Simulation summary

Within HSE06, the (100) surface of Mg2Zn3SSe4 in Imm2 (8.0 Å film) is found to have an average nearest-neighbour interatomic distance of 2.415 Å, a z$_{max}$ − z$_{min}$ of the slab's atomic positions of 6.630 Å and a minimum distance between any two atoms of 2.296 Å.
Mg2GaAl2 in P2/m was studied in MS-B86bl, where its density of states N(E) averaged over approximately E$_F$ ± 0.2 eV equals 0.392 states/eV per atom.
The (101) facet of Zr$_2$TiZn$_3$ in P4/mmm (6.1 Å thick film) was studied in vdW-DF3-opt1, where its theoretical E$_{gap}$ equals 0.00 eV.
Within PBEsol, neutral Ga$_\text{Al}$ in BaGaAl in P4/nmm (relative to the pure elements, supercell of 24 atoms) is found to have an E$_f$ of -0.13 eV.